First-principles data

Os-Al compound OsAl (Pm-3m, #221), aluminum-site gold
functional: RPBE on r²SCAN geometries
remark: not checked against measurements
solution energy (against bulk Au and bulk Al): 2.87 eV

Ta4N3 (I4/mmm), interstitial F, most stable site, F next to 5 Ta and 3 N, F taken from HF with release of H2
functional: r²SCAN
remark: not checked against measurements
solution energy (without zero-point energy): 2.86 eV
solution energy (with zero-point energy): 2.81 eV

tungsten semicarbide (P-31m, #162), carbon-site platinum, lowest-energy inequivalent site, rich limits bounded by the elemental phases or spontaneous vacancy formation, competing compounds not considered
functional: RPBE on r²SCAN geometries
remark: not checked against measurements
solution energy (W-rich, Pt from bulk Pt): 4.56 eV
solution energy (C-rich, Pt from bulk Pt): 4.66 eV

an extra Ir atom in amorphous SiOₓ with x = 1.75, charge 0, mean over cells' lowest sites
functional: PBEsol on r²SCAN geometries
remark: not checked against measurements; the glass is a bond-switching model
solution energy (against bulk Ir): 3.33 eV
solution energy (against a free Ir atom): -5.04 eV